Au (Fm-3m), free-standing 1.19 nm thick (111) film, slab of 5 atomic layers, ordered H adlayer (6.8 atoms/nm²) on the top surface / r2SCAN meta-GGA (remark: not checked against measurements; the adsorbed layer is unstable against desorbing as molecules) / [E(slab + n H) − E(slab) − (n/2) E(H2)]/n without ZPE 0.14 eV